Task: estimate the HSE06-D3//r²SCAN+rVV10 result for Zr(NEtMe)4 adsorbed on GaN(0001), with NH2 on three in four of the top Ga atoms and NH3 on the rest (coverage 0.95 per nm², intact) (remark: not checked against measurements; the slab has an unscreened polarization field).
Answer: adsorption energy (negative if bound) -1.00 eV

Q: What does r²SCAN on r²SCAN+rVV10 geometries give for hexagonal 2H-MoSe2 (P63/mmc) with Mo sites 4.17% occupied by Sn (6.7×10²⁰ dopants/cm³) (bulk layered host at its undoped r2SCAN+rVV10 lattice constants, regularly spaced neutral dopants, without spin-orbit effects) (remark: not checked against measurements)?
A: The Sn character of the CBM is 1.6 % and the conduction band edge spin splitting (minority minus majority) is 0.112 eV.